First-principles data

HSE06 hybrid DFT gives H_i near the a-Al2O3/a-InGa3Zn2O8 interface (0.9 Å deep in the amorphous InGa3Zn2O8 measured from interface #1, number of bonds: 1 to O for charge +1 e, 1 to Ga and 1 to Zn for charge -1 e) (remark: one site in one model; one charge is only metastable; the glass itself may hold the carrier; its depth differs with its charge; this method missed its lab check; includes rebonding) a mass-weighted distortion ΔQ (+1/-1) of 14.2 amu^½ Å.
transition-state theory on rev-vdW-DF2//r²SCAN+rVV10 gives H2 adsorbed on a full inhibitor layer of (dimethylamino)trimethylsilane (bound by SiMe3(NMe2) + H* → SiC3H9* + C2H7N; 3.9 per nm²) on amorphous Ta2O5 with 4.7 OH per nm² (1.27 nm² cell) (remark: r2SCAN+rVV10 missed its lab check on layers' densities and losses; one patch of a glass that a learned potential made; the slab has a lower form) a log10 of the rate coefficient for molecular desorption in s⁻¹ at 150 °C of 12.4, a log10 of the rate coefficient for molecular desorption in s⁻¹ at 250 °C of 12.4, a log10 of the rate coefficient for molecular desorption in s⁻¹ at 350 °C of 12.4 and a log10 of the rate coefficient for molecular desorption in s⁻¹ at 450 °C of 12.3.